Simulation summary

Within harmonic transition-state theory on optB88-vdW//rev-vdW-DF2, CH3OH* → CH3O* + H* on Ru(10-15) precovered with 8.9 CO/nm² (slab area 1.35 × 10⁻¹⁴ cm² per cell) (remark: the same calculation in rev-vdW-DF2 missed its lab check on clean surfaces' barriers; the layer rearranges into a higher form than its reference, and a lower one may exist; the search may have missed a lower arrangement of the layer; any barrier to entering the layer is left out) is found to have a log10 of the reactive sticking coefficient at 300 °C, neglecting site blocking by the layer of -0.4.